First-principles data

VFeP in Pnma by r2SCAN -> exothermicity of reaction with solid S 1.41 eV per S atom, mass of S taken up in step 1 relative to initial sample mass 23.3 %
Sr3RuO5 in C2/c by r2SCAN -> volume per atom 14.5 A^3/atom
CaSeO4 in Cmcm by r2SCAN -> net magnetization 0.00 Bohr magnetons per atom
Zn3GeO5 in P21 by r2SCAN -> density 5.00 g/cm³, energy relative to competing phases 38 meV/atom, cohesive energy 4.19 eV per atom
LiSrCuSnSe4 in I-4 by r2SCAN+rVV10 -> density 4.95 g/cm³, energy relative to competing phases 45 meV/atom, cohesive energy 3.79 eV per atom
Y2CoTi2N5 in P-1 by r2SCAN -> volume per atom 11.3 A^3/atom
La2Ni2In in Pbam by r2SCAN -> density 7.40 g/cm³, energy relative to competing phases -8 meV/atom, cohesive energy 4.36 eV per atom, D(E_F) 0.61 per eV per atom
U2TiC2 in C2/m by r2SCAN -> ΔH_f -0.47 eV per atom
Mn4GaSb in P-6m2 by r2SCAN -> density 7.13 g/cm³, energy relative to competing phases 101 meV/atom, cohesive energy 3.14 eV per atom, D(E_F) 0.35 per eV per atom
YCu6O8 in Fm-3m by r2SCAN+U -> net magnetization 0.07 Bohr magnetons per atom
LaZn3Bi2Sb in R3m by r2SCAN+D4 -> density 7.33 g/cm³, energy relative to competing phases 126 meV/atom, D(E_F) 0.01 per eV per atom
Ti5Mn4 in I4/mmm by PBEsol -> volume per atom 13.2 A^3/atom
MgAu in I41/amd, (116)-oriented surface by r2SCAN -> WF 4.09 eV
FeSnSe2O6 in P-1 by r2SCAN+U+rVV10 -> maximum on-site magnetic moment 3.85 Bohr magnetons, μ_0M 0.00 T, magnetic energy difference ΔE = E_other − E_FM (lowest-energy other order) -68 meV per magnetic atom
CuSn2O3 in I4/mmm by r2SCAN+rVV10 -> density 7.62 g/cm³, energy relative to competing phases 254 meV/atom, cohesive energy 4.48 eV per atom, D(E_F) 0.07 per eV per atom
Cr2GaGe in Cmmm by r2SCAN -> ΔH_f -0.01 eV per atom
CrNb2Se4 in C2/m by r2SCAN+rVV10 -> ΔH_f -0.97 eV per atom
CrSiTeO7 in P21 by r2SCAN+rVV10 -> ΔH_f -1.90 eV per atom
InSbSiSe5 in Pc by r2SCAN+rVV10 -> ΔH_f -0.48 eV per atom
T′-La2CuO4 in I4/mmm by r2SCAN+U -> G-modulus 65 GPa, elastic modulus 169 GPa; vs measured: La2CuO4 (Cmce): shear modulus 62.92 GPa (ceramic, corrected to zero porosity), Young's modulus 161.1 GPa (ceramic, corrected to zero porosity)
InReS3 in R3 by r2SCAN+rVV10 -> density 5.35 g/cm³, energy relative to competing phases 156 meV/atom, cohesive energy 4.51 eV per atom
CsMg(BF4)3 in R-3 by G₀W₀@r2SCAN, before the exciton -> computed G₀W₀ quasiparticle gap (excitonic effects neglected) 13.17 eV
MnFeRu2 in Pmm2 by r2SCAN -> G-modulus 96 GPa, elastic modulus 249 GPa
FeSi3 in Cmce by r2SCAN -> density 4.44 g/cm³, energy relative to competing phases 306 meV/atom, cohesive energy 4.57 eV per atom, D(E_F) 0.32 per eV per atom
HfFeSi3 in Amm2 by r2SCAN -> maximum on-site magnetic moment 1.56 Bohr magnetons, μ_0M 0.11 T, spin polarization ratio at the Fermi energy (absolute value) 1 %, magnetic energy difference ΔE = E_other − E_FM (lowest-energy other order) -8.1 meV per magnetic atom
ZnPdGa2Te5 in P1 by r2SCAN+rVV10 -> computed band gap 0.00 eV
ordered Ge0.25Si0.75 in Pmma by r2SCAN -> ΔH_f 0.01 eV per atom
Nd2Tb4O8(O2) in C2/m by r2SCAN -> ΔH_f -3.53 eV per atom
ZnFeAl2Te6 in P2 by r2SCAN+rVV10 -> volume per atom 28.9 A^3/atom
CoMoN2 in P63/mmc by PBEsol -> net magnetization 0.00 Bohr magnetons per atom
Ru3Rh in Pm-3m by r2SCAN -> density 12.42 g/cm³, cohesive energy 6.00 eV per atom, D(E_F) 0.844 per eV per atom
Be15SiB2C6 in Pmmn by r2SCAN -> net magnetization 0.00 Bohr magnetons per atom